First-principles data

At the DFT-r2SCAN level, Li5NbO4 (lithium niobium oxide) (Pnma) shows a calculated electronic band gap of 1.55 eV.
According to DFT-HSE06, CsMg(BF4)3 (R-3) has a calculated electronic band gap of 10.40 eV.
At the DFT-HSE06 level, BaPbZr2O6 (barium lead zirconium oxide) (Imm2) shows a calculated electronic band gap of 4.75 eV.
According to DFT-HSE06, Fr2KSb (francium potassium antimonide) (P63/mmc) has a calculated electronic band gap of 0.50 eV.
At the DFT-HSE06 level, Li3Mg2Hf2O6N (C2/m) shows a calculated electronic band gap of 3.81 eV.
According to DFT-r2SCAN, Cd2BeO3 (cadmium beryllium oxide) (Pca21) has a calculated electronic band gap of 0.62 eV.
According to DFT-r2SCAN, intermetallic MoRh2Cu (P63/mmc) has a calculated electronic band gap of 0.00 eV.
At the r²SCAN+rVV10 level, Mn2GeTaSe6 (R-3m) shows a calculated electronic band gap of 0.00 eV.